Calculated properties

Crystal & Case & Theory & Remark & Equilibrium charge state for E$_F$ = E$_{VBM}$ of 4H-SiC [e] & Defect charge state with the Fermi level at the conduction band edge of 4H-SiC [e] \\
\hline
C_Si–F complex near the interface between SiO$_2$ and the polar faces of 4H-SiC & depth 3.2 Å in the 4H-SiC, SiO$_2$ on Si-face (0001), interface 1 & HISS & one site in one model; shallow levels aren't counted; includes a wider rearrangement of the stack; its depth differs with its charge & 3 & -1 \\